DFT results

Task: estimate the GFN1-xTB (tight binding) result for ZrGeSi4N8 [Pm].
Answer: calculated minimum direct band gap 1.848 eV

Task: estimate the HSEsol result for AlYN2 [C2/m].
Answer: calculated minimum direct band gap 1.509 eV

Q: What does HSE06@PBE give for zirconium(IV) chloride [P2/c] ([100] axis strained uniaxially by -1%)?
A: The calculated minimum direct band gap is 5.208 eV.

Task: estimate the optB88-vdW result for LN [P21/c].
Answer: calculated minimum direct band gap 3.420 eV
As measured, LiNbO3 (R3c) has a smallest direct gap of 3.9 eV (single crystal, 298 K, direct transition).